Computed values

HSE12s predicts that Ir4MgCd2Si in Amm2 has a DOS within ~0.4 eV of EF of 0.241 states/eV per atom and an enthalpy of mixing ΔH_mix from the I4/mmm end members Ir4Cd3Si and Ir4Mg3Si of -12.64 meV atom⁻¹.

r²SCAN-L gives Sc2AgCd in Pmma a DOS within ~0.4 eV of EF of 0.976 states/eV per atom.

r²SCAN predicts that a neutral Sb vacancy (site 2 of 2) in Sr8Sb5Te in I-4 (28-atom cell) has a DOS within ~0.4 eV of EF of 0.102 states/eV per atom.

r²SCAN+rVV10 gives a neutral Zr vacancy in ZrMnPt2 in P4/mmm (32-atom cell) a DOS within ~0.4 eV of EF of 0.481 states/eV per atom, a spin polarization ratio near the Fermi energy of -65.22 %, a M_tot per cell of 27.57 μB and a maximum atom-resolved spin moment of 3.940 μB.

GGA-PBEsol predicts that In substituting for Al (next to 8 Al and 4 Cu) in CuAl7 in Cm (1 in 42) has a DOS within ~0.4 eV of EF of 0.353 states/eV per atom.

GGA-PBEsol gives Mg3Y3Pt2Cu in P31m a DOS within ~0.4 eV of EF of 0.718 states/eV per atom.

TPSS gives HfCoSi in Pnma a DOS within ~0.4 eV of EF of 0.674 states/eV per atom.

MS1 gives ZrV5Ir2 in P-4m2 a DOS within ~0.4 eV of EF of 0.738 states/eV per atom.

GGA-PBEsol gives a neutral Rh-on-Ir antisite defect in Nb2IrRh in P4/mmm (32-atom cell) a DOS within ~0.4 eV of EF of 0.818 states/eV per atom.

HSE predicts that Ti6C5F in C2/m has a DOS within ~0.4 eV of EF of 0.245 states/eV per atom.

HLE17 predicts that a neutral Cu vacancy (site 4 of 4) in Au3Cu7 in P-1 (30-atom cell) has a DOS within ~0.4 eV of EF of 0.242 states/eV per atom.

rVV10 predicts that a neutral Te-on-vanadium antisite defect (next to 3 Se and 3 Te) in Hf3V2Se9Te in P3m1 (45-atom cell) (remark: doubtful) has a DOS within ~0.4 eV of EF of 0.401 states/eV per atom, a spin polarization ratio near the Fermi energy of 61.53 % and a M_tot per cell of 5.489 μB.

AM05 predicts that Sc3RhNi2SiGe2 in Amm2 has a DOS within ~0.4 eV of EF of 0.532 states/eV per atom.

GGA-PBEsol predicts that SrAg4Zn in P-6m2 has a DOS within ~0.4 eV of EF of 0.403 states/eV per atom.

r²SCAN gives a neutral Mo vacancy (next to 4 Mo and 4 Nb) in Nb2Mo3 in R-3m (35-atom cell) a DOS within ~0.4 eV of EF of 0.653 states/eV per atom.

PBEsol+U gives Nb5Se4 in I4/m a DOS within ~0.4 eV of EF of 0.549 states/eV per atom.

r²SCAN predicts that LuRe2 in P63/mmc has a DOS within ~0.4 eV of EF of 0.650 states/eV per atom.

r²SCAN-L predicts that Hf4Ni3P8 in P-4m2 has a DOS within ~0.4 eV of EF of 0.420 states/eV per atom.

BEEF-vdW predicts that Hf6Nb6SnSi3 in R-3 has a DOS within ~0.4 eV of EF of 0.989 states/eV per atom.

r²SCAN+SOC predicts that BaCu2GaS4 in I-42m has a DOS within ~0.4 eV of EF of 0.417 states/eV per atom.

r²SCAN+SOC predicts that a neutral Zr-on-Pt antisite defect in Zr6PtPd in Pm-3 (32-atom cell) has a DOS within ~0.4 eV of EF of 1.124 states/eV per atom.

optPBE-vdW gives Rh3AlPt23 in Imm2 a DOS within ~0.4 eV of EF of 1.384 states/eV per atom.

r²SCAN+SOC gives a neutral H interstitial defect in Zr4N3 in C2/m (42-atom cell) a DOS within ~0.4 eV of EF of 0.359 states/eV per atom.

HSE predicts that a neutral O vacancy (site 1 of 2) in CaTi4O8 in R-3m (26-atom cell) has a DOS within ~0.4 eV of EF of 0.354 states/eV per atom.